DFT results

Calculations on the gas-phase dissociative electron attachment e⁻ + 4-FC6H4NH2 → C6H6N⁻ (SMILES Nc1cc[c]cc1) + F (parent molecule: 4-fluoroaniline) with r2SCAN-D4//ωB97X-D3(BJ) (remark: not checked against measurements) yield a thermochemical threshold at 0 K of 4.54 eV. With B2GP-PLYP-D3(BJ)//ωB97X-D3(BJ), we obtain for the gas-phase dissociative ionization e⁻ + SiMe2(NEt2) → SiMe2 + NEt2⁺ (rearranged) + 2 e⁻ (remark: not checked against measurements) a thermochemical threshold at 0 K of 8.01 eV. Calculations on the gas-phase dissociative ionization e⁻ + WOCl4(OMe2) → WCl4(OMe2) + O⁺ + 2 e⁻ with B2GP-PLYP-D3(BJ)//ωB97X-D3(BJ) (remark: not checked against measurements) yield a thermochemical threshold at 0 K of 19.95 eV. With B2GP-PLYP-D3(BJ)//ωB97X-D3(BJ), we obtain for the gas-phase ion-pair formation e⁻ + TiCl4(OMe2) → TiCl3(OMe2)⁺ + Cl⁻ + e⁻ (remark: not checked against measurements) a thermochemical threshold at 0 K of 6.72 eV. Calculations on dissociative electron ionisation of an isolated HfCl(OH) molecule into HfCl⁺, neutral OH and 2 outgoing electrons with PBE0-D3(BJ)//ωB97X-D3(BJ) (remark: not checked against measurements; the spin-orbit correction may lower a closed shell slightly too much) yield a thermochemical threshold at 0 K of 12.52 eV. Calculations on the gas-phase dissociative ionization e⁻ + AlMe2(NH3) → AlMe2 + NH3⁺ + 2 e⁻ with ωB97M-V//ωB97X-D3(BJ) (remark: not checked against measurements) yield a thermochemical threshold at 0 K of 10.91 eV. Calculations on the gas-phase dissociative ionization e⁻ + phenol → Ph⁺ + OH + 2 e⁻ with r2SCAN-D4//ωB97X-D3(BJ) yield a thermochemical threshold at 0 K of 12.77 eV. Calculations on the gas-phase ion-pair formation e⁻ + SiH3(vinyl) → SiH3⁻ + C2H3⁺ + e⁻ with r2SCAN-D4//ωB97X-D3(BJ) (remark: not checked against measurements) yield a thermochemical threshold at 0 K of 11.24 eV. With ωB97M-V//ωB97X-D3(BJ), we obtain for the gas-phase dissociative electron attachment e⁻ + Rh(EtCp)(CO)2 → Rh(CO)2⁻ + EtCp (remark: not checked against measurements) a thermochemical threshold at 0 K of 1.92 eV. With PBE0-D3(BJ)//ωB97X-D3(BJ), we obtain for the gas-phase ion-pair formation e⁻ + InMe3(OMe2) → InMe2(OMe2)⁺ + CH3⁻ + e⁻ (remark: not checked against measurements) a thermochemical threshold at 0 K of 7.80 eV. With CCSD(T)//ωB97X-D3(BJ), we obtain for the Br⁺ + F⁻ ion-pair channel in gas-phase electron–BrF collisions (remark: not checked against measurements) a thermochemical threshold at 0 K of 10.82 eV. Calculations on electron-impact ion-pair formation from gas-phase TiF(OH) giving Ti(OH)⁺ and F⁻ with r2SCAN-D4//ωB97X-D3(BJ) (remark: not checked against measurements; an electronic state is unsure) yield a thermochemical threshold at 0 K of 9.74 eV. With PBE0-D3(BJ)//ωB97X-D3(BJ), we obtain for the gas-phase dissociative electron attachment e⁻ + Mg(vinyl)Cl → Mg(vinyl)⁻ + Cl (remark: not checked against measurements) a thermochemical threshold at 0 K of 3.82 eV. Calculations on dissociative electron capture by gaseous CHCl<sub>2</sub>Br to give CCl<sub>2</sub>Br⁻ and atomic hydrogen with r2SCAN-D4//ωB97X-D3(BJ) (remark: not checked against measurements) yield a thermochemical threshold at 0 K of 1.66 eV. With ωB97M-V//ωB97X-D3(BJ), we obtain for the gas-phase ion-pair formation e⁻ + SnMe3(CH2tBu) → SnMe2(CH2tBu)⁺ + CH3⁻ + e⁻ (remark: not checked against measurements) a thermochemical threshold at 0 K of 8.96 eV. Calculations on the gas-phase dissociative ionization e⁻ + RuI(CO)3 → RuI(CO)2⁺ + CO + 2 e⁻ with B2GP-PLYP-D3(BJ)//ωB97X-D3(BJ) (remark: not checked against measurements) yield a thermochemical threshold at 0 K of 9.72 eV. Calculations on the gas-phase ion-pair formation e⁻ + ZrCl(OMe)2 → Zr(OMe)2⁺ + Cl⁻ + e⁻ with CCSD(T)//ωB97X-D3(BJ) (remark: not checked against measurements) yield a thermochemical threshold at 0 K of 7.71 eV. Calculations on the gas-phase dissociative electron attachment e⁻ + MoCpH2 → MoH2 + Cp⁻ with ωB97M-V//ωB97X-D3(BJ) (remark: not checked against measurements) yield a thermochemical threshold at 0 K of 1.71 eV. Calculations on the gas-phase dissociative electron attachment e⁻ + InH2(SiMe3) → InH(SiMe3)⁻ + H with B2GP-PLYP-D3(BJ)//ωB97X-D3(BJ) (remark: not checked against measurements) yield a thermochemical threshold at 0 K of 1.50 eV. With B2GP-PLYP-D3(BJ)//ωB97X-D3(BJ), we obtain for the gas-phase ion-pair formation e⁻ + Hhfac → CF3CCHC(O)CF3⁺ (rearranged) + OH⁻ + e⁻ (parent molecule: hexafluoroacetylacetone (enol)) (remark: not checked against measurements) a thermochemical threshold at 0 K of 11.82 eV. Calculations on the gas-phase ion-pair formation e⁻ + C(OH) → C⁺ + OH⁻ + e⁻ with ωB97M-V//ωB97X-D3(BJ) (remark: not checked against measurements) yield a thermochemical threshold at 0 K of 15.18 eV. Calculations on the PH(OH) + H⁺ + 2e⁻ channel in the electron ionization of gas-phase PH<sub>2</sub>(OH) with r2SCAN-D4//ωB97X-D3(BJ) (remark: not checked against measurements) yield a thermochemical threshold at 0 K of 16.71 eV. With ωB97M-V//ωB97X-D3(BJ), we obtain for the gas-phase dissociative electron attachment e⁻ + Zn(OtBu)2 → Zn(OtBu) + OtBu⁻ (remark: not checked against measurements) a thermochemical threshold at 0 K of 1.93 eV. Calculations on the gas-phase dissociative electron attachment e⁻ + MgH(NMe2) → MgH⁻ + NMe2 with B2GP-PLYP-D3(BJ)//ωB97X-D3(BJ) (remark: not checked against measurements) yield a thermochemical threshold at 0 K of 2.22 eV. With ωB97M-V//ωB97X-D3(BJ), we obtain for the gas-phase dissociative electron attachment e⁻ + TiCl2(NEtMe) → TiCl(NEtMe) + Cl⁻ (remark: not checked against measurements) a thermochemical threshold at 0 K of 1.22 eV. Calculations on the loss of H⁻ from GaH<sub>3</sub>(OH<sub>2</sub>) on gas-phase electron attachment to leave neutral GaH<sub>2</sub>(OH<sub>2</sub>) with ωB97M-V//ωB97X-D3(BJ) (remark: not checked against measurements) yield a thermochemical threshold at 0 K of 2.73 eV. Calculations on the gas-phase dissociative electron attachment e⁻ + MoF3Cl3 → MoF2Cl3⁻ + F with CCSD(T)//ωB97X-D3(BJ) (remark: not checked against measurements; some of this molecule's thresholds have a large triples correction) yield a thermochemical threshold at 0 K of -0.99 eV. Calculations on the gas-phase dissociative electron attachment e⁻ + Ni(CO)(PH3) → Ni(CO)⁻ + PH3 with CCSD(T)//ωB97X-D3(BJ) (remark: not checked against measurements; some of this molecule's thresholds have a large triples correction) yield a thermochemical threshold at 0 K of 0.85 eV. Calculations on the gas-phase dissociative ionization e⁻ + Zr(MeCp)(OMe) → Zr(MeCp)⁺ + OCH3 + 2 e⁻ with ωB97M-V//ωB97X-D3(BJ) (remark: not checked against measurements) yield a thermochemical threshold at 0 K of 10.42 eV. Calculations on the loss of Br⁻ from PO<sub>2</sub>Br on gas-phase electron attachment to leave neutral PO<sub>2</sub> with CCSD(T)//ωB97X-D3(BJ) (remark: not checked against measurements) yield a thermochemical threshold at 0 K of -0.48 eV. With PBE0-D3(BJ)//ωB97X-D3(BJ), we obtain for the gas-phase dissociative electron attachment e⁻ + Hf(SiH3)(OMe)3 → Hf(SiH3)(OMe)2 + OCH3⁻ (remark: not checked against measurements) a thermochemical threshold at 0 K of 3.87 eV. Calculations on the CHFCN + F⁺ + 2e⁻ channel in the electron ionization of gas-phase CHF<sub>2</sub>CN (parent molecule: difluoroacetonitrile) with ωB97M-V//ωB97X-D3(BJ) yield a thermochemical threshold at 0 K of 21.97 eV.